First-principles data

LAK gives gamma′-AlPt₃ (-1.6% biaxial strain in the (110) plane) an electronic density of states near the Fermi level (within about 0.2 eV) of 0.655 states/eV per atom, an average v_F of 3.976 10⁵ m/s, a strain energy per atom of 8.748 meV/atom and an average in-plane stress (σ_xx + σ_yy)/2 (tensile > 0) of -5.739 GPa.

LDA gives orthorhombic PtLi₂Sr in Cmcm, #63 an electronic density of states near the Fermi level (within about 0.2 eV) of 0.299 states/eV per atom.

BEEF-vdW gives orthorhombic Y₅As₄Te in Immm, #71 (on the lattice of Sc5As4Te) an electronic density of states near the Fermi level (within about 0.2 eV) of 0.165 states/eV per atom.

PBEsol gives orthorhombic Ni₂CoRu in Imm2, #44 (-0.75% uniaxial strain along [001]) an electronic density of states near the Fermi level (within about 0.2 eV) of 1.523 states/eV per atom, an average v_F of 2.174 10⁵ m/s, a spin polarization near the Fermi level of -10.01 %, a largest atomic spin magnetic moment of 1.500 μ_B, a strain energy per atom of 0.746 meV/atom and a uniaxial stress (+ tensile, − compressive) of -2.280 GPa.

SCAN gives Co2NiAl in Fm-3m (-1.6% uniaxial strain along [111]) an electronic density of states near the Fermi level (within about 0.2 eV) of 0.309 states/eV per atom, an average v_F of 5.247 10⁵ m/s, a spin polarization near the Fermi level of 26.20 % and a largest atomic spin magnetic moment of 1.238 μ_B.

HSE06 predicts that HfTi3Bi2P2 in P3m1 has an electronic density of states near the Fermi level (within about 0.2 eV) of 0.264 states/eV per atom.

r2SCAN gives tetragonal ReNb₈ in I4/mmm, #139 an electronic density of states near the Fermi level (within about 0.2 eV) of 1.088 states/eV per atom, a Hill shear modulus of 27.58 GPa, a Hill Young's modulus E_H of 78.99 GPa, an elastic constant C11 of 277.5 GPa, an elastic constant C12 of 134.5 GPa and an elastic constant C13 of 159.6 GPa.

PBEsol gives orthorhombic GaZnY in Imm2, #44 (-2% uniaxial strain along [001]) an electronic density of states near the Fermi level (within about 0.2 eV) of 0.629 states/eV per atom, a strain energy per atom of 3.259 meV/atom and a uniaxial stress (+ tensile, − compressive) of -2.482 GPa.

PBEsol gives orthorhombic ZnGaMn₄ in Cmmm, #65 (on the lattice of Mn4GaAl) an electronic density of states near the Fermi level (within about 0.2 eV) of 0.884 states/eV per atom.

WC predicts that trigonal cuprous selenide (Cu₂Se) in P3̄m1, #164 has an electronic density of states near the Fermi level (within about 0.2 eV) of 0.439 states/eV per atom, an elastic constant C11 of 148.7 GPa, an elastic constant C12 of 86.52 GPa, an elastic constant C13 of 75.58 GPa, an elastic constant C33 of 108.0 GPa and an elastic constant C44 of 10.78 GPa.

AM05 gives LaFeO3 in Pm-3m an electronic density of states near the Fermi level (within about 0.2 eV) of 0.477 states/eV per atom, a spin polarization near the Fermi level of -62.65 % and a largest atomic spin magnetic moment of 2.234 μ_B. In experiments on LaFeO3 (Pnma), the ordered moment is 4.6 μB (for Fe).

AM05 predicts that monoclinic Ta₅Sb in P2/m, #10 has an electronic density of states near the Fermi level (within about 0.2 eV) of 0.688 states/eV per atom.

LDA predicts that tetragonal Al₅SiS₄ in I4/m, #87 (at 4 GPa) has an electronic density of states near the Fermi level (within about 0.2 eV) of 0.256 states/eV per atom.

PBEsol gives delta′-dititanium nitride an electronic density of states near the Fermi level (within about 0.2 eV) of 0.416 states/eV per atom.

r2SCAN predicts that tetragonal In₃CuZr₄ in P4/mmm, #123 has an electronic density of states near the Fermi level (within about 0.2 eV) of 0.560 states/eV per atom, a Hill shear modulus of 49.31 GPa, a Hill Young's modulus E_H of 127.8 GPa, an elastic constant C11 of 165.2 GPa, an elastic constant C12 of 64.63 GPa and an elastic constant C13 of 82.39 GPa.

OFR2 gives tetragonal NiCaO₂ in P4/mmm, #123 (at 4 GPa) an electronic density of states near the Fermi level (within about 0.2 eV) of 0.502 states/eV per atom, an average v_F of 2.467 10⁵ m/s, a spin polarization near the Fermi level of -54.55 % and a largest atomic spin magnetic moment of 0.309 μ_B.

MVS gives BaPbAu2As2 in P-3m1 (+0.8% biaxial strain in the (11-20) plane) an electronic density of states near the Fermi level (within about 0.2 eV) of 0.132 states/eV per atom.

LDA gives 1T-zirconium ditelluride in P3̄m1, #164 (+1.6% uniaxial strain along [1-100]) an electronic density of states near the Fermi level (within about 0.2 eV) of 0.325 states/eV per atom and an average v_F of 4.175 10⁵ m/s.

r2SCAN gives tetragonal RuCuCe₂Si₂ in P4̄m2, #115 (+0.75% biaxial strain in the (001) plane) an electronic density of states near the Fermi level (within about 0.2 eV) of 1.312 states/eV per atom, a spin polarization near the Fermi level of 52.59 % and a largest atomic spin magnetic moment of 0.950 μ_B.

OFR2 gives ScWMo4 in C2/m an electronic density of states near the Fermi level (within about 0.2 eV) of 0.667 states/eV per atom.

LDA predicts that tetragonal molybdenum monoboride (+1% uniaxial strain along [001]) has an electronic density of states near the Fermi level (within about 0.2 eV) of 0.339 states/eV per atom.

OFR2 predicts that Au5Sn in R32 has an electronic density of states near the Fermi level (within about 0.2 eV) of 0.282 states/eV per atom.

LDA gives orthorhombic PbZr in Cmcm, #63 an electronic density of states near the Fermi level (within about 0.2 eV) of 0.596 states/eV per atom and an average v_F of 3.045 10⁵ m/s.

PBEsol predicts that orthorhombic Ti₂WZrSi₄ in Pmmm, #47 has an electronic density of states near the Fermi level (within about 0.2 eV) of 0.620 states/eV per atom.

r2SCAN+rVV10 gives tetragonal CrW₄Nb₅ in P4/mmm, #123 an electronic density of states near the Fermi level (within about 0.2 eV) of 0.734 states/eV per atom.

HSE06 predicts that tetragonal Fe₅ZrHf₄ in P4/mmm, #123 has an electronic density of states near the Fermi level (within about 0.2 eV) of 0.120 states/eV per atom.

r2SCAN+D3(BJ) predicts that triclinic RuN₄ in P1̄, #2 (remark: doubtful: the average over energy may be far from the value at the Fermi level itself, and can even change the other way) has an electronic density of states near the Fermi level (within about 0.2 eV) of 0.266 states/eV per atom.

GAM gives monoclinic FeTaScGe₂ in C2/m, #12 (on the lattice of ScZrFeGe2) an electronic density of states near the Fermi level (within about 0.2 eV) of 0.629 states/eV per atom.

MS-B86bl predicts that PdTiNi2Ge2 in P-6m2 has an electronic density of states near the Fermi level (within about 0.2 eV) of 0.696 states/eV per atom.

r2SCAN predicts that rhombohedral HgZn₃MnZr in R3m, #160 (+0.8% uniaxial strain along [0001]) has an electronic density of states near the Fermi level (within about 0.2 eV) of 0.598 states/eV per atom, a spin polarization near the Fermi level of -24.82 % and a largest atomic spin magnetic moment of 3.823 μ_B.

v2-sregTM gives InGaNSb in P3m1 (at 12 GPa) an electronic density of states near the Fermi level (within about 0.2 eV) of 0.273 states/eV per atom.

PBEsol predicts that Fe2Pt3Ni2 in C2/m has an electronic density of states near the Fermi level (within about 0.2 eV) of 0.991 states/eV per atom, a spin polarization near the Fermi level of -44.08 % and a largest atomic spin magnetic moment of 2.879 μ_B.